Calculated properties

Within DFT (PBEsol), NbTi3Ge2 in I4mm is found to have a density of states within about 0.2 eV of the Fermi energy of 0.759 states/eV per atom, a G_VRH of 63.54 GPa, a VRH Young's modulus of 167.4 GPa, an elastic stiffness c11 of 201.3 GPa, an elastic stiffness c12 of 146.9 GPa and an elastic stiffness c13 of 92.29 GPa.
TiAuIn in P63/mmc was studied in DFT (r2SCAN), where its density of states within about 0.2 eV of the Fermi energy equals 0.862 states/eV per atom, its direction-averaged ρλ equals 10.51 10⁻¹⁶ Ω m², its bulk resistivity × MFP, basal plane equals 22.43 10⁻¹⁶ Ω m² and its ρ × λ parallel to the c axis equals 5.094 10⁻¹⁶ Ω m².